Simulation summary

Crystal	Case	Theory	Remark	φ (uncoated substrate) [eV]
bare Ag(111) substrate	ordered monolayer of the thiol C10H5F17S (R-SH → RS* + ½ H2, R = 1H,1H,2H,2H-perfluorodecyl), 1-molecule cell, 2.32 molecules/nm²	rev-vdW-DF2	not checked against measurements	4.77
bare Cu(111) substrate	ordered monolayer of the thiol C11H22S (R-SH → RS* + ½ H2, R = undec-10-enyl), 2-molecule cell, 5.21 molecules/nm²	r2SCAN+rVV10 on rev-vdW-DF2 geometries	not checked against measurements	4.95
bare Au(111) substrate	ordered monolayer of the thiol C18H38S (R-SH → RS* + ½ H2, R = octadecyl), 1-molecule cell, 4.58 molecules/nm²	optB88-vdW on rev-vdW-DF2 geometries	not checked against measurements; noisy by about 0.05 eV; without the herringbone reconstruction	5.48
bare Mo(110) substrate	ordered monolayer of the carboxylic acid C3H6O2 (R-COOH → RCOO* + ½ H2, R = ethyl), 2-molecule cell, 4.09 molecules/nm²	optB88-vdW on rev-vdW-DF2 geometries	not checked against measurements; noisy by about 0.05 eV	4.85
bare Co(0001) substrate	ordered monolayer of the alcohol C4H10O (R-OH → RO* + ½ H2, R = butyl), 1-molecule cell, 4.76 molecules/nm²	optB88-vdW on rev-vdW-DF2 geometries	not checked against measurements; noisy by about 0.05 eV	5.24
bare TiN(100)	ordered monolayer of the carboxylic acid C5H10O2 (R-COOH → RCOO* + ½ H2, R = butyl), 3.2 molecules per nm², 2 per cell	optB88-vdW on rev-vdW-DF2 geometries	not checked against measurements; noisy by about 0.05 eV	3.19
bare Ru(0001) substrate	ordered monolayer of the sulfonic acid C18H38O3S (R-SO3H → RSO3* + ½ H2, R = octadecyl), 1-molecule cell, 3.97 molecules/nm²	optB88-vdW on rev-vdW-DF2 geometries	not checked against measurements; noisy by about 0.05 eV	5.32
bare W(110) substrate	ordered monolayer of the carboxylic acid C11H5F17O2 (R-COOH → RCOO* + ½ H2, R = 1H,1H,2H,2H-perfluorodecyl), 1-molecule cell, 3.54 molecules/nm²	optB88-vdW on rev-vdW-DF2 geometries	not checked against measurements; noisy by about 0.05 eV	5.06